Computed values

1. unsupported (100) nanosheet comprising 6 cationic layers of orthorhombic Pca21-HfO2, polar axis c, with 4 H2O taken up on each face per 25 Å² cell: r2SCAN+rVV10 (remark: not checked against measurements) spacing between cation layers 1 and 2 (counted from the surface, mean of both faces) 2.614 Å, spacing between cation layers 2 and 3 (counted from the surface, mean of both faces) 2.611 Å, spacing between cation layers 3 and 4 (counted from the surface, mean of both faces) 2.612 Å
2. P42/nmc-phase Hf0.5Zr0.5O2 whose cation sites are 3.12% Ca and whose O sites are 1.56% vacant, the vacancies compensating the dopant, clamped to the polar phase's (001) plane at -1% biaxial strain, in its own lowest orientation, one quasi-random Zr16Hf15CaO63 cell: r2SCAN+rVV10 mean Born effective charge of Ca 2.54 e, mean Born effective charge of Hf 5.27 e, mean Born effective charge of Zr 5.40 e, mean Born effective charge of O -2.67 e
3. a-InGaZnO4, Ga atom (neighbours O at 1.88, 1.90 and 1.90 Å; H at 1.53 Å; nearest metal Ga at 3.20 Å; 1.53 Å from the defect) at an O vacancy holding one H (charge -1; as H on metal; the missing O was bonded to 1 In, 1 Ga and 1 Zn; nearest metals In at 1.9 Å, Ga at 2.1 Å, Zn at 2.1 Å, Ga at 2.8 Å and Ga at 3.2 Å): r2SCAN ΔSCF (remark: not checked against measurements; a learned potential made the glass; it may ionize in a larger cell; metals trap two of the electrons, and in HSE06 such forms are almost never as stable as charge +1; without the cell's charged background, about 0.2 eV higher per unit of positive charge) core-level Ga 2p binding-energy shift (relative to its element's mean in the defect-free film) 0.01 eV
4. polar orthorhombic (Pca21) HfO2 with La on 3.12% of the cation sites and Nb on 3.12% of the cation sites, stress-free, one quasi-random Hf30LaNbO64 cell, uniform polarization reversal through the tetragonal structure: r2SCAN+rVV10 mean travel of the anions relative to the cations 0.571 Å, effective charge of an anion over its travel -1.95 e
5. SiOCN glass (H atomic fraction 11%, model stoichiometry Si40O40N18C10H14), reaction Si-C + H2O → Si-OH + H-C of one molecule with one Si-C bond, at one 1.86 Å bond picked as typical, with the attacked Si bonded to 2 O, 1 N and 1 C, and the leaving C to 2 H and 2 Si at angles of 109°, 110° and 112° to the bond: r2SCAN+rVV10 (remark: barely checked against measurements; the glass is a bond-switching model; probably about 0.2 eV too low, to judge by coupled cluster on molecules) transition-state energy (relative to the free gas and the empty glass) 1.58 eV, activation barrier (from the molecule's lowest state beside the bond) 2.39 eV
6. amorphous SiO2 of ordinary density, built by bond switching, one triplet O2 molecule, at one cell's bottleneck, in a ring of 7 Si and 7 O atoms, centred 2.44 Å from the nearest atom of the undisturbed glass, closest contact O to O 2.51 Å: r2SCAN+rVV10 (remark: this method missed its lab check on average over such films; the glass is a bond-switching model; the search can miss sites where the gas takes an electron or reacts) barrier to permeation (highest point of the easiest path through the glass, relative to the free gas) 0.23 eV, barrier to diffusion (highest point of the easiest path through the glass, relative to the lowest site) 0.55 eV, zero-point correction to the barrier to permeation 0.05 eV
7. CuCl2(001), reaction Cu* + 2 Cl* + 2 N2H4(g) → Cu vacancy + CuCl2(N2H4)2(g) at a top Cu atom (originally bonded to 4 Cl), 1.67 nm² cell: RPBE//r2SCAN+rVV10 (remark: not checked against measurements; a lower magnetic state may exist; its electronic state is in doubt) overall reaction energy per atom removed -0.36 eV
8. HfSiO4 (amorphous), one H2O molecule: r2SCAN+rVV10 (remark: not checked against measurements; a learned potential made the glass; for the intact gas, which may also react with the glass) solution energy at the lowest site (from the free gas, negative if bound, median over 5 cells) -1.37 eV, solution energy at the lowest site with zero-point energy (from the free gas, negative if bound, median over 5 cells) -1.26 eV
9. wurtzite AlN (P63mc), Al on N's site, charge +1, spin 3/2, about C3v symmetry, nucleus: Al with 4 N at 1.87 to 1.90 Å, 4.91 Å from the atom with the most spin, mean of 6 alike: PBEsol on HSE06 geometries net spin on the atom (in its Voronoi cell) 0.008 electrons
10. anatase titanium dioxide, vacant titanium site, charge -1, spin 1/2, about Cs symmetry: HSE06 hybrid DFT (remark: this charge is never the stable one; the state is in doubt) net spin on all the O atoms 1.02 electrons, net spin on all the Ti atoms -0.02 electrons
11. the second transition state in the aqueous cleavage of the Si-O bond of Si(OH)2(O⁻)-OSiH3 (a cluster model of SiO2 in an alkali) by water (helped by H3PO4), 3 further explicit waters, etchant at 1 mol/L, associative path; at this point: H transfer: B3LYP-D4/C-PCM Si-O distance (bond to the leaving group) 1.745 Å, magnitude of the imaginary frequency 485 cm-1
12. gas-phase dissociation PH2(OiPr) → PH2 + OiPr: PBE0-D3(BJ)//ωB97X-D3(BJ) (remark: not checked against measurements) bond dissociation energy at 0 K 3.22 eV
13. isolated system of one neutral chlorine atom and one neutral selenium atom, lowest electronic state found, the interaction energy over the bare nuclei's repulsion: scalar-relativistic r2SCAN (remark: not checked against measurements) screening function (1.8 Å apart) -0.000277, screening function (2 Å apart) -0.000655
14. TaC (Fm-3m), Ni migration by the vacancy mechanism, on C's site, paired with a vacancy of C: optB86b-vdW on r2SCAN geometries (remark: not checked against measurements; activation energies built on it missed their lab check) migration barrier (in all three dimensions) 2.76 eV, top of the highest hop in which the guest moves (above the lowest guest-vacancy pair) 2.30 eV
15. oxygen vacancy near the interface of a HfO2/SiO2 bilayer on (001)-oriented Si0.75Ge0.25 strained to the lattice parameter of Si, 0.3 Å into the Si0.75Ge0.25 from interface 1, the upper (001) face of Si0.75Ge0.25 against SiO2, total charge 0, reaction: among the atoms of Si-Si + HCl, a step that breaks Si-Si and O-H and forms Si-H and Si-H: RPBE (remark: one path at one site in one model; not checked against measurements) energy of the initial state relative to the neutral site alone and HCl in the gas -0.26 eV
16. polar orthorhombic (Pca21) Hf0.5Zr0.5O2 with Sr on 6.25% of the cation sites and compensating vacancies on 3.12% of the O sites, (111) film at -2% biaxial strain, one quasi-random Hf15Zr15Sr2O62 cell, single domain, axis 1 the long one and 3 along the polarization as counted from fluorite: DFT (PBEsol) (remark: not checked against measurements) elastic constant C44 75 GPa, elastic constant C55 71 GPa, elastic constant C66 91 GPa
17. Si2Cl6 adsorbed on Si-terminated CoSi2(111): optB88-vdW//rev-vdW-DF2 (remark: the same calculation in rev-vdW-DF2 missed its lab check on binding energies) harmonic free energy of adsorption at 10 Pa (200 °C) 0.67 eV, harmonic free energy of adsorption at 10 Pa (300 °C) 0.93 eV, harmonic free energy of adsorption at 10 Pa (400 °C) 1.18 eV
18. wurtzite GaN with Y on 33.3% of the cation sites, (0001) film at +3% biaxial strain, one quasi-random Ga32Y16N48 cell, uniform polarization reversal through the layered hexagonal structure: DFT-LDA (remark: the same calculation in r2SCAN+rVV10 missed its lab check; real films switch at far lower fields) intrinsic coercive field from the path's steepest slope (forward) 20.2 MV/cm, intrinsic coercive field from the path's steepest slope (backward) 20.3 MV/cm
19. CsCl-type LiHg (Pm-3m), r2SCAN structure: HSE06 hybrid DFT ballistic conductance per area (across the (001) plane) 0.773 ×10¹⁵ S/m², ballistic conductance per area (across the (110) plane) 0.819 ×10¹⁵ S/m², ballistic conductance per area (across the (111) plane) 0.867 ×10¹⁵ S/m²
20. [In(C2H6O7P2)(H2O)4]⁺(aq), octahedral, singlet, ligand bound by 2 phosphoryl O, protonated at alcohol O and phosphoryl O ×2; ligand, in any protonation state: 1-hydroxyethane-1,1-diphosphonate: ωB97M-V/SMD//B3LYP-D4 with 12 explicit outer waters total intrinsic atomic orbital charge on the outer waters 0.63 e
21. alpha-germanium, interstitial fluorine next to interstitial oxygen, at the measured lattice, charge -1, atom: Ge with 1 O at 1.79 Å, 1 F at 2.13 Å and 3 Ge at 2.42 to 2.48 Å, 1.8 Å from the defect: r2SCAN ΔSCF (remark: such values missed their lab check; one k-point can split like atoms by about 0.3 eV; it made Ge-O's shifts about four times too small) core-level Ge 2p binding-energy shift (relative to the perfect crystal) -0.07 eV
22. dication [Cu(H2O)6]²⁺ in water, octahedral, doublet: ωB97M-V/SMD//B3LYP-D4 with 12 explicit outer waters mean total intrinsic atomic orbital charge on the outer waters 0.60 e
23. interstitially incorporated H close to where the Al2O3 film meets the 4H-SiC(0001) substrate, 2.5 Å into the 4H-SiC from interface 1, the Si face, (0001), of 4H-SiC against Al2O3, bonded to 1 C + 1 Si at charge +1, bonded to 3 Si at charge -1: HISS (remark: one site in one model; shallow levels aren't counted; its depth differs with its charge) stable charge with the Fermi level at the VBM of 4H-SiC 1 e, stable charge with the Fermi level at the CBM of 4H-SiC -1 e
24. a-Si3N4 surface bearing 4.3 NH2 groups and 4.3 NH groups per nm², reaction N-H* + MoCl5 → N-MoCl4* + HCl at a full inhibitor layer of HCOOH (bound by HCOOH + NH2* → CHO2* + NH3; 4.3 per nm²), 1.16 nm² cell: r2SCAN+rVV10 (remark: one patch of a glass that a learned potential made; the slab has a lower form) Bader charge of the reacting N atom at the transition state -1.89 e, Bader charge of the reacting H atom at the transition state 0.41 e, Bader charge of the reacting Mo atom at the transition state 2.08 e, Bader charge of the reacting Cl atom at the transition state -0.48 e
25. gaseous SrI, name: strontium monoiodide: binary-encounter-Bethe (BEB) theory on Hartree-Fock orbitals with an ωB97M-V threshold (remark: not checked against measurements) total electron-impact ionization cross section at 8 eV 1.89 Å², total electron-impact ionization cross section at 10 eV 3.26 Å², total electron-impact ionization cross section at 12 eV 5.34 Å², total electron-impact ionization cross section at 15 eV 7.71 Å², total electron-impact ionization cross section at 20 eV 10.0 Å², total electron-impact ionization cross section at 30 eV 11.8 Å²
26. isolated system of one neutral lithium atom and one neutral magnesium atom, lowest electronic state found, the interaction energy over the bare nuclei's repulsion: scalar-relativistic r2SCAN (remark: not checked against measurements) screening function (0.25 Å apart) 0.283, screening function (0.3 Å apart) 0.239, screening function (0.35 Å apart) 0.209, screening function (0.4 Å apart) 0.184, screening function (0.45 Å apart) 0.160, screening function (0.5 Å apart) 0.138
27. gaseous ZrF(NH2), name: amidofluorozirconium: ωB97M-V//ωB97X-D3(BJ) (remark: the singlet is spin-contaminated, so the true gap may differ much; a ground state's spin is unsure) electronic energy of the singlet relative to the triplet 0.00 eV
28. gaseous Cu(OH)(dmap), name: (1-dimethylamino-2-propoxo)(hydroxo)copper: ωB97M-V//ωB97X-D3(BJ) (remark: not checked against measurements; the double hybrid and the other functionals disagree) vertical electron affinity 0.93 eV, adiabatic electron affinity (the anion is rearranged) 1.78 eV, anion vertical detachment energy (the anion is rearranged) 3.14 eV
29. Mo(CH2CHCH2)Cp(CO)2 adsorbed on Mo(110) precovered with 11.4 H per nm², 1.75 nm² cell: r2SCAN+rVV10//rev-vdW-DF2 (remark: the same calculation in rev-vdW-DF2 missed its lab check on clean surfaces; an adsorbed state may be short-lived; it may split as it lands) change in adsorption energy from the clean surface (positive if weaker) 1.88 eV
30. rock salt ZnO with Be on 8.33% of the cation sites, stress-free, one quasi-random Zn44Be4O48 cell: r2SCAN+rVV10 (remark: the same calculation in HSE06 missed its lab check) theoretical band gap (counting any defect levels) 1.72 eV
31. aqueous equilibrium [TiOCl2(OH)2(H2O)]²⁻ + Cl⁻ + H⁺ ⇌ [TiOCl3(OH)]²⁻ + 2 H2O: ωB97M-V/SMD//B3LYP-D4 with 12 explicit outer waters (remark: not checked against measurements, and ωB97M-V/SMD's mean absolute error on binding constants is 1.8 log units; a species often fell apart among outer waters) log10 of the equilibrium constant at 25 °C -0.3, standard Gibbs energy of reaction at 25 °C 1.8 kJ/mol
32. dissociative ionization of gaseous CH3CHFCH3 by electron impact to give CH3CHF + CH3⁺ + 2 e⁻, parent molecule: 2-fluoropropane: r2SCAN-D4//ωB97X-D3(BJ) thermochemical threshold energy at 0 K 13.66 eV